Calculated properties

r²SCAN predicts that TiCu5Ga2 (space group P4/mmm) has an electronic density of states at the Fermi level N(EF) of 0.38 per eV per atom.